Calculated properties

Formula; Space group; Case; Functional; Remark; Result
reactant complex of the gas-phase silylation Cu(acac)2 + SiHCl3 → Cu(SiCl3)(acac) + Hacac; -; "doublet; Hacac: acetylacetone (enol), acac: acetylacetonate"; ωB97X-D3(BJ); -; "distance between the Cu and O atoms whose bond is broken in the reaction 1.93 Å; Mayer bond order of the reaction's scissile Cu–O bond 1.15; distance between the H and Si atoms whose bond is broken in the reaction 1.46 Å; Mayer bond order of the reaction's scissile H–Si bond 0.94; Cu-Si internuclear distance for the bond formed in going from reactants to products 3.69 Å; Mayer bond order of the new Cu–Si bond made by the reaction 0.00"
bare cubic TaN(100), distorted; -; C atom (bonded to 2 O, and to N and 2 Ta of the surface) of intact adsorbed CO2, coverage 0.65 per nm²; PBEsol ΔSCF on r2SCAN+rVV10 geometries; "not checked against measurements; the thin slab distorts; the surface is metastable, as it has a lower form; the slab is probably too thin, so it may be 0.4 eV off; a bond of the surface opens"; XPS chemical shift of C 1s vs. C bonded to 2 O in CO2(g) (adsorbate-free surface work function added) -6.82 eV
hydroxylated monoclinic ZrO2(-111), with 4.5 bridging OH per nm²; -; F atom (bonded to B) of intact adsorbed BF3, coverage 0.75 per nm²; r2SCAN+rVV10; a bond of the surface opens; "bonded F–B distance 1.37 Å; vertical distance above the highest heavy atom of the adsorbate-free surface 1.4 Å"
hydrogen diffusion along the CSL heterointerface of Mo(110) and Ti-terminated TiN(111); -; periodic interface cell with 14:13 surface cells, 0.8° between the lattices, TiN strain 0.2% × -2.7%; DFT (PBEsol); "the same calculation in r2SCAN missed its lab check; an idealized interface"; "substitutional H energy relative to the most stable H site there 2.59 eV; relative energy of interstitial H, referenced to the most stable H state there 0.00 eV"
SnO2:Mn (P42/mnm, 4.17% of the Sn sublattice, [Mn] = 1.1×10²¹ cm⁻³); -; non-SOC calculation, ordered array of neutral impurities, host at its undoped r2SCAN lattice constants; TASK on r2SCAN geometries; not checked against measurements; "doping-induced valence band edge shift (aligned at the host cores) 0.076 eV; Bloch spectral weight of the VB edge 96 %; Mn character at the top of the valence band 0.0 %; Ev(minority spin) − Ev(majority spin) -0.007 eV; host-core-aligned shift of the conduction band minimum (CBM) with doping 0.113 eV; spectral weight retained by the conduction band edge 97 %"
Bi3SbTe6; R-3m, rhombohedral; interstitial C atom, atomically ordered alloy; HSE06 hybrid DFT; "a lower state may be missing; spin-orbit coupling matters here, and is left out; a charge may not be stable; this method missed its lab check"; "charge-state transition level (+4/+1) referenced to the VBM 0.23 eV; charge-state transition level (+4/+1) under the CBM 0.49 eV"
reaction Al(acac)Cl2* → Al(acac)Cl* + Cl* on Al-terminated NiAl(100); -; acac: acetylacetonate; harmonic transition-state theory on r2SCAN+rVV10//rev-vdW-DF2; the same calculation in rev-vdW-DF2 missed its lab check on barriers; "log10 of the reverse rate constant in s⁻¹ at 300 °C, per site at unit coverages 9.5; log10 of the reactive sticking coefficient at 300 °C 0.0"
h-BN; P63/mmc; Al on B's site next to B on N's site, at the measured lattice, charge +3, spin 1/2, about Cs symmetry, nucleus: B with 3 N at 1.43 to 1.55 Å, 2.47 Å from the atom with the most spin; HSE06 hybrid DFT; in a test radical the isotropic part was over 25% off the all-electron value; "¹¹B Fermi contact term A_iso 12.9 MHz; dipolar hyperfine coupling T of ¹¹B (A∥ = a_iso + 2T) -1.00 MHz"
bare GaN(10-10); -; "band of the Si-N stretch of N bonded to three Ga and Si (mixed with the symmetric Ga-N stretch of N bonded to three Ga and Si; one mode per cell) at the reacting site after the step SiMe3(NMe2) → SiMe3* + NMe2*, cell covering 1.0 square nanometres"; DFT (PBEsol); the product may have lower forms; average length of the stretching bonds 1.812 Å
Hf0.75Zr0.25O2:Ge (Pca2₁, Ge on 3.12% of cation sites); -; fully relaxed, one Hf23Zr8GeO64 special quasirandom structure (SQS), single-domain, x_1 along the long axis and x_3 along P, with P referenced to fluorite; HSE06 hybrid DFT; not checked against measurements; "d33 -1.8 pm/V; d31 -6.1 pm/V; d32 -1.4 pm/V; d15 -6.0 pm/V; d24 6.8 pm/V; d33,f piezo coefficient of a clamped thin film (c-axis direction) -3.66 pm/V"
glassy Ga2O3; -; "O atom (bonded to 3 Ga; 3.82 Å from the defect) at interstitial H (charge -1; as a hydroxyl; nearest metals Ga at 2.5 Å, Ga at 2.6 Å, Ga at 3.1 Å, Ga at 3.1 Å and Ga at 3.2 Å)"; r2SCAN meta-GGA; "not checked against measurements; a learned potential made the glass; metals trap two of the electrons; includes a lasting rearrangement of the glass; without the cell's charged background, about 0.2 eV higher per unit of positive charge; with the core hole its sign may differ"; "initial-state contribution to the O 1s binding energy shift from the average over O atoms in the defect-free film -0.02 eV; initial-state O 1s core-level binding energy shift relative to the same atom in the defect-free structure -0.04 eV"
amorphous InGaZnO_x (In/Ga/Zn molar ratio 1/3/2); -; "O atom (bonded to 1 In, 1 Ga and 1 Zn; 1.61 Å from the defect) at interstitial H (charge -1; as a hydroxyl; nearest metals Ga at 2.5 Å, Zn at 2.5 Å, Zn at 2.6 Å, Ga at 2.7 Å and In at 2.9 Å)"; LAK on r2SCAN geometries; "such values missed their lab check; a learned potential made the glass; metals trap two of the electrons, and in HSE06 such forms are almost never as stable as charge +1; includes a lasting rearrangement of the glass"; ¹⁷O QCC (C_Q) 3.50 MHz
reaction Cu(P(CH3)3)(Cp)* → Cu(cyclo[CCHCHCHCH])(P(CH3)3)* + H* on Cu(111); -; -; RPBE//rev-vdW-DF2; the reactant is unbound in this method, so this means little; activation energy from the adsorbed reactant 1.35 eV
amorphous InZnO_x (In/Zn = 5/1); -; O atom (bonded to 4 In at 2.14 to 2.21 Å), non-defective cell, melt-quench realization 5; r2SCAN meta-GGA; "such values missed their lab check; a learned potential made the glass"; "¹⁷O QCC (C_Q) 2.67 MHz; quadrupolar asymmetry parameter ηQ 0.81"
amorphous InGaZnO_x (In/Ga/Zn molar ratio 3/1/2); -; "O atom (bonded to 1 In, 1 Ga and 2 Zn; 2.90 Å from the defect) at an O vacancy holding two H (charge 0; as two H on metals; the missing O was bonded to 1 In and 2 Zn; nearest metals Zn at 2.0 Å, In at 2.0 Å, Zn at 2.3 Å, In at 3.2 Å and Ga at 3.5 Å)"; r2SCAN meta-GGA; "such values missed their lab check; a learned potential made the glass; the sign means little, as η is near 1"; "¹⁷O QCC (C_Q) -1.77 MHz; quadrupolar asymmetry parameter ηQ 0.97"
glassy InGaZnO4; -; "O atom (bonded to 3 In and 1 Ga; 3.62 Å from the defect) at an O vacancy with one H 2.3 Å away (charge +1; as H on metal; the missing O was bonded to 1 In, 1 Ga and 2 Zn; the metals nearest to the vacant site are Ga at 2.0 Å, Zn at 2.2 Å, Zn at 2.4 Å, In at 3.0 Å and Ga at 3.1 Å)"; r2SCAN meta-GGA; "such values missed their lab check; a learned potential made the glass"; "¹⁷O QCC (C_Q) -2.42 MHz; quadrupolar asymmetry parameter ηQ 0.81"